DFT results

cubic PdBiAs [P2₁3] by PET-MAD-S 1.6 (machine-learned potential) -> longitudinal sound velocity vl (polycrystalline) 3.657 km s⁻¹, aggregate shear-wave velocity VS 1.786 km s⁻¹, ΘD (elastic) 213.1 K
orthorhombic NbMoW₂ [Imm2] by DFT-PBEsol -> longitudinal sound velocity vl (polycrystalline) 5.523 km s⁻¹, aggregate shear-wave velocity VS 2.930 km s⁻¹, ΘD (elastic) 387.1 K
Cu3NiTe4 [P-43m] by MACE-MPA-0 (machine-learned potential) -> longitudinal sound velocity vl (polycrystalline) 2.244 km s⁻¹, aggregate shear-wave velocity VS 1.260 km s⁻¹, ΘD (elastic) 141.8 K
monoclinic Rh₂Co₃Ni [C2/m] by DFT-PBEsol -> longitudinal sound velocity vl (polycrystalline) 6.167 km s⁻¹, aggregate shear-wave velocity VS 3.393 km s⁻¹, ΘD (elastic) 496.8 K
Mg2YAg [F-43m] by SevenNet-0 (machine-learned potential) -> longitudinal sound velocity vl (polycrystalline) 3.806 km s⁻¹, aggregate shear-wave velocity VS 1.669 km s⁻¹, ΘD (elastic) 197.9 K
YAuCuIn [F-43m] by PET-MAD-S 1.6 (machine-learned potential) -> longitudinal sound velocity vl (polycrystalline) 3.365 km s⁻¹, aggregate shear-wave velocity VS 1.526 km s⁻¹, ΘD (elastic) 189.6 K
rhombohedral W₃P₂N [R32] by DFT-PBEsol -> longitudinal sound velocity vl (polycrystalline) 5.566 km s⁻¹, aggregate shear-wave velocity VS 2.711 km s⁻¹, ΘD (elastic) 386.0 K
cubic MnTiF₆ (manganese hexafluorotitanate) [Fm3̄m] by MACE-MPA-0 (machine-learned potential) -> longitudinal sound velocity vl (polycrystalline) 6.709 km s⁻¹, aggregate shear-wave velocity VS 3.099 km s⁻¹, ΘD (elastic) 409.7 K
monoclinic La₄Pd₄ZnSn₃ [Pm] by DFT-PBEsol -> longitudinal sound velocity vl (polycrystalline) 3.745 km s⁻¹, aggregate shear-wave velocity VS 1.730 km s⁻¹, ΘD (elastic) 204.2 K
monoclinic Sc₄FeCoSi₂Ge₂ [Cm] by DFT-PBEsol -> longitudinal sound velocity vl (polycrystalline) 6.670 km s⁻¹, aggregate shear-wave velocity VS 3.909 km s⁻¹, ΘD (elastic) 511.4 K
tetragonal ordered LiMg₀.₂₅Zn₀.₂₅Cd₀.₅As [I4̄2m] by DFT (LDA) -> longitudinal sound velocity vl (polycrystalline) 4.792 km s⁻¹, aggregate shear-wave velocity VS 2.798 km s⁻¹, ΘD (elastic) 349.3 K
cubic Sr₆HfO₈ [Fm3̄m] by MACE-MPA-0 (machine-learned potential) -> longitudinal sound velocity vl (polycrystalline) 5.428 km s⁻¹, aggregate shear-wave velocity VS 3.217 km s⁻¹, ΘD (elastic) 407.0 K
monoclinic Y₃ScGeBiTe₂ [Pm] by DFT-PBEsol -> longitudinal sound velocity vl (polycrystalline) 4.233 km s⁻¹, aggregate shear-wave velocity VS 2.437 km s⁻¹, ΘD (elastic) 268.4 K
triclinic Pd₂Co₃NiSn₈ [P1] by DFT-PBEsol -> longitudinal sound velocity vl (polycrystalline) 4.551 km s⁻¹, aggregate shear-wave velocity VS 2.385 km s⁻¹, ΘD (elastic) 301.7 K
monoclinic MnRh₃Pt [P2₁/m] by DFT (r2SCAN) (remark: not the ground state) -> longitudinal sound velocity vl (polycrystalline) 5.303 km s⁻¹, aggregate shear-wave velocity VS 2.907 km s⁻¹, ΘD (elastic) 399.2 K
cubic BaO (barium oxide) [F4̄3m] by DFT-PBEsol -> longitudinal sound velocity vl (polycrystalline) 3.701 km s⁻¹, aggregate shear-wave velocity VS 1.415 km s⁻¹, ΘD (elastic) 162.1 K; vs lab value: BaO (rock salt, Fm-3m): longitudinal speed of sound = 4.528 km/s (296 K, adiabatic, Hill average of single-crystal constants, ultrasonic pulse), transverse speed of sound = 2.473 km/s (280 K, adiabatic, Hill average of single-crystal constants, ultrasonic pulse), Debye temperature = 370 K (calorimetric, from very high temperature heat capacity)
monoclinic NbCrTe₅ [P2₁/m] by DFT (r2SCAN) -> longitudinal sound velocity vl (polycrystalline) 2.474 km s⁻¹, aggregate shear-wave velocity VS 1.417 km s⁻¹, ΘD (elastic) 152.9 K
Sc6As2SeS3 [C2] by DFT-PBEsol -> longitudinal sound velocity vl (polycrystalline) 6.304 km s⁻¹, aggregate shear-wave velocity VS 3.633 km s⁻¹, ΘD (elastic) 454.8 K
cubic K₂PdH₆ [Fm3̄m] by WC -> longitudinal sound velocity vl (polycrystalline) 3.444 km s⁻¹, aggregate shear-wave velocity VS 1.936 km s⁻¹, ΘD (elastic) 262.4 K
orthorhombic MnFe₄Ni [Amm2] by DFT-PBEsol -> longitudinal sound velocity vl (polycrystalline) 5.445 km s⁻¹, aggregate shear-wave velocity VS 3.011 km s⁻¹, ΘD (elastic) 450.2 K
monoclinic In₂AlGa₃P₆ [Cm] by PET-OMAD-S (machine-learned potential) -> longitudinal sound velocity vl (polycrystalline) 5.232 km s⁻¹, aggregate shear-wave velocity VS 2.874 km s⁻¹, ΘD (elastic) 340.9 K
monoclinic HfZr₃GaSi [C2] by DFT-PBEsol -> longitudinal sound velocity vl (polycrystalline) 5.414 km s⁻¹, aggregate shear-wave velocity VS 3.162 km s⁻¹, ΘD (elastic) 390.5 K
A15 trimolybdenum silicide [Pm3̄n] by PET-OMat-S (machine-learned potential) -> longitudinal sound velocity vl (polycrystalline) 6.877 km s⁻¹, aggregate shear-wave velocity VS 3.876 km s⁻¹, ΘD (elastic) 523.6 K; vs lab value: Debye temperature = 450 K
Cd2HgZn3Te6 [P31m] by DFT-PBEsol -> longitudinal sound velocity vl (polycrystalline) 3.314 km s⁻¹, aggregate shear-wave velocity VS 1.678 km s⁻¹, ΘD (elastic) 178.2 K